{"formula": "ordered Hf0.5Zr0.5O2", "sg": "P-1", "case": "Li-on-Zr substitution (Li(Zr)), an ordered alloy", "xc": "DD-RSH-CAM", "remark": "a charge may not be stable", "(+1/0) defect level above the top of the valence band [eV]": 2.20, "(+1/0) defect level below the bottom of the conduction band [eV]": 4.33, "(0/-1) defect level above the top of the valence band [eV]": 2.40, "(0/-1) defect level below the bottom of the conduction band [eV]": 4.12}